Computed values

formula	case	functional	remark	result
α-cristobalite SiO2(101) with 4.9 single Si-OH groups per nm²	reaction O-HfCl2(OH)* + H2O → O-HfCl(OH)2* + HCl (co-reactant's ligand exchange; following O-H* + HfCl4 → O-HfCl3* + HCl and then O-HfCl3* + H2O → O-HfCl2(OH)* + HCl; the grafted Hf is bonded to one O and one OH of the surface), 1.63 nm² surface cell	rev-vdW-DF2//r²SCAN+rVV10	not checked against measurements	adsorption energy before reaction (negative if bound) -0.84 eV; reaction energy (from the separated reactants to the separated products) 0.27 eV; reaction energy (from the separated reactants to the adsorbed products, before desorption) -0.05 eV; desorption energy of the gaseous product 0.32 eV
H-precovered 4H-SiC(000-1) surface with bilayer steps, bare only where the reaction needs open sites	reaction SiCl3CH3(g) → SiCl2CH3* + Cl* (dissociative adsorption; SiCl2CH3 goes to the C atom and Cl to the Si atom) at an atom of a step's edge and the lower terrace's nearest (bare Si and bare C), 2.62 nm² surface cell	rev-vdW-DF2//r²SCAN+rVV10	not checked against measurements	adsorption energy before reaction (negative if bound) -0.66 eV; reaction energy (from the separated reactants to the product) -1.06 eV
(100)-oriented Si0.5Ge0.5 with a 2×1 surface whose dimer atoms each carry one H	etch step (*Ge)Si(OH)3 + H2O(g) → *GeH + Si(OH)4(g) (H2O breaking the last Si-Ge back bond; once the site has reacted with 2 H2O), initial coordination shell of the reacting Si: 3 O at 1.63, 1.64 and 1.64 Å plus 1 Ge at 2.39 Å, scissile bond 2.39 Å, supercell area 1.22 nm²	rev-vdW-DF2//r²SCAN+rVV10	not checked against measurements; one random arrangement of the alloy	adsorption energy before reaction (negative if bound) -0.42 eV
H-covered Si(001)-2×1 with unrebonded SB steps	reaction BH3(g) + H* → BH2* + H2(g) (exchange with a surface group; the two bonds swap partners) at a surface Si atom at a step's edge, 4.73 nm² surface cell	r²SCAN+rVV10	not checked against measurements	adsorption energy before reaction (negative if bound) -0.84 eV; reaction energy (from the separated reactants to the separated products) -0.09 eV; reaction energy (from the separated reactants to the adsorbed products, before desorption) -0.11 eV; desorption energy of the gaseous product 0.02 eV